{"formula": "AlSiP3", "sg": "Pnma, orthorhombic", "case": "(001) slab, 9.1 Å thick film", "xc": "SOGGA", "EA [eV]": 4.86}
{"formula": "K2MoCl4Br2", "sg": "C2/m", "xc": "WC", "calculated E_gap [eV]": 0.00}
{"formula": "Cu2CdGeS3Te", "sg": "Cm, monoclinic", "case": "S-site Cl (ClS) (site 1 of 2), 1 in every 12 substituted", "xc": "WC", "remark": "doubtful: it includes the strain energy of another functional's geometry", "substitution energy E_sub [eV]": 0.32}
{"formula": "PtPdGe4", "sg": "R-3m", "case": "neutral Ge vacancy (next to 1 Pd and 3 Pt), 24-atom cell", "xc": "DFT-r2SCAN", "average outward relaxation of the first-neighbor shell around the defect [angstrom]": 0.055, "largest displacement magnitude among host-lattice atoms [angstrom]": 0.121}
{"formula": "ZrSn3Se8", "sg": "P-1", "case": "S substituting for Se (site 1 of 4), 1 in 16", "xc": "DFT-HSE06", "calculated largest gap near E_F [eV]": 0.428, "calculated HOMO-LUMO gap [eV]": 0.428}
{"formula": "V2SnPt2Se10", "sg": "Cm, monoclinic", "case": "freestanding sheet, layer count 1", "xc": "r2SCAN+D3(BJ)", "average nearest-neighbour interatomic distance [angstrom]": 2.504, "thickness d from the bottommost to the topmost atom [angstrom]": 3.208, "a [angstrom]": 3.584, "unit-cell parameter b [angstrom]": 31.43}
{"formula": "TiAl2", "sg": "Cmmm, orthorhombic", "case": "Al-site Mn (MnAl) (site 1 of 3), 1 in every 24 substituted", "xc": "r2SCAN+rVV10", "remark": "doubtful: it includes the strain energy of another functional's geometry", "substitution energy E_sub [eV]": 0.37}
{"formula": "Fe2PtPdNi2", "sg": "P4/mmm, tetragonal", "xc": "DFT-PBEsol", "near-Fermi-level density of states (DOS, window half-width ≈ 0.2 eV) [states/eV per atom]": 1.086, "spin polarization P close to the Fermi level [%]": -58.89, "largest on-site spin moment [Bohr magnetons]": 2.824}
{"formula": "orthorhombic LaTaO4", "case": "Ta-site Au (AuTa), 1 in every 4 substituted", "xc": "r2SCAN+rVV10", "calculated largest gap near E_F [eV]": 1.817, "calculated HOMO-LUMO gap [eV]": 1.817}
{"formula": "La2Au4Zn2AlGa", "sg": "C222, orthorhombic", "xc": "DFT-PBEsol", "V/N [Å³ per atom]": 20.5}
{"formula": "Ga6P2As3Sb", "sg": "Cm", "case": "(010) surface, 17.9 Å film", "xc": "DFT (LDA)", "remark": "doubtful: it includes the strain energy of another functional's geometry", "surface energy [J m⁻²]": 0.75}
{"formula": "SrCuGe", "sg": "P213, cubic", "case": "(001) slab, 12.9 Å thick film", "xc": "mBEEF", "near-Fermi-level density of states (DOS, window half-width ≈ 0.2 eV) [states/eV per atom]": 0.538}
{"formula": "YRu2Ga2B", "sg": "P4/mmm, tetragonal", "case": "Ru-site Mn (MnRu), 1 in every 8 substituted", "xc": "DFT-PBEsol", "near-Fermi-level density of states (DOS, window half-width ≈ 0.4 eV) [states/eV per atom]": 0.454}
{"formula": "Cu2SiS3", "sg": "Fdd2, orthorhombic", "case": "S-site I (IS) (site 3 of 3), 1 in every 12 substituted", "xc": "DFT-PBEsol", "remark": "doubtful: the moment doesn't fit the electron count, so bands are partly filled on this k-mesh", "total spin magnetic moment of the cell [Bohr magnetons]": 0.863, "largest on-site spin moment [Bohr magnetons]": 0.128}
{"formula": "double perovskite MgLa2ZrO6", "case": "(010) slab, 5.8 Å thick film", "xc": "DFT-r2SCAN", "surface energy [J m⁻²]": 1.21}
{"formula": "InGa4N2As3", "sg": "R3m, rhombohedral", "case": "(11-20) slab, 7.4 Å thick film", "xc": "HSEsol", "calculated minimum direct band gap [eV]": 1.614}